amorphous tantalum titanium hafnium oxide (Ti/(Ta+Ti+Hf) = 0.14, Hf/(Ta+Ti+Hf) = 0.11) by r²SCAN+rVV10 (remark: a learned potential made the glass; this method failed its lab check; its conductivities tend to be low) => kAF (T = 600 K) 0.870 W/m·K